Simulation summary

Hg₃Sb₂ [Pn3̄m] by DFT (PBE) (remark: doubtful: it includes the strain energy of another functional's geometry) => enthalpy of formation 0.24 eV/atom
Zr₆C₅N [C2/m] by optB88-vdW (remark: doubtful: it includes the strain energy of another functional's geometry) => enthalpy of formation -1.20 eV/atom